{"compound": "tetragonal Ag2AuTlTiS4", "space_group": "P-42m", "method": "GGA-PBEsol", "remark": "doubtful: the cell and its end members may not have kept one structure", "excess enthalpy over a mechanical mixture of P-43m Ag3TlTiS4 and P-43m Au3TlTiS4 [meV per atom]": 0.140}